Computed values

InNaK2Sb2 in #64, neutral Sb-site vacancy (V(Sb)) (4-fold site), 24-atom cell, from the pure elements | SevenNet-l3i5 (machine-learned potential) | formation energy E_f 0.9 eV
Cu3Ni3S8 in #166, neutral Ni self-interstitial (Ni(i)), 28-atom cell, from the pure elements | r²SCAN+rVV10 | formation energy E_f 0.0 eV
Mo4S4Se3Te in #8, neutral Te antisite on the Mo site (Te(Mo)) (site 1 of 4), 24-atom cell, from the pure elements | DFT-LDA (remark: doubtful: it includes the strain energy of another functional's geometry) | formation energy E_f 5.7 eV
GeSi13 in #146, neutral Cu interstitial (Cu(i)), 28-atom cell, Si-rich | GGA-PBEsol | formation energy E_f 1.3 eV
Sr2CeIrO6 in P21/c, neutral Sr-on-Ir antisite, 40-atom cell, from the pure elements | SevenNet-0 (machine-learned potential) | formation energy E_f -2.9 eV
PdIr2Ti3 in #123, neutral Ti antisite on the Pd site (Ti(Pd)), 24-atom cell, from the pure elements | GGA-PBEsol | formation energy E_f 1.4 eV
Zn4WHf in #216, neutral Hf antisite on the Zn site (Hf(Zn)), 24-atom cell, from the pure elements | r²SCAN | formation energy E_f 1.1 eV
Ti5CN4 in I4/mmm, neutral Ti vacancy (next to 4 C and 2 N), 50-atom cell, from the pure elements | r²SCAN | formation energy E_f 5.6 eV
Mg2YAg in Cmcm, neutral Y-on-Mg antisite, 32-atom cell, from the pure elements | SevenNet-l3i5 (machine-learned potential) (remark: doubtful: it relaxed to a cell whose proportions differ from the given one's by over 8%) | formation energy E_f 0.4 eV
Sn3Sc4 in #220, neutral Sn-site vacancy (V(Sn)), 28-atom cell, Sn-rich | MACE-MPA-0 (machine-learned potential) | formation energy E_f 2.6 eV
AlZn7Sr2 in #115, neutral Al self-interstitial (Al(i)), 30-atom cell, from the pure elements | GGA-PBEsol (remark: doubtful: it relaxed to a cell whose proportions differ from the given one's by over 8%) | formation energy E_f 1.1 eV
Hf6VC7 in C2/m, neutral C vacancy (site 4 of 4), 42-atom cell, from the pure elements | HSE (remark: doubtful: it includes the strain energy of another functional's geometry) | formation energy E_f -0.7 eV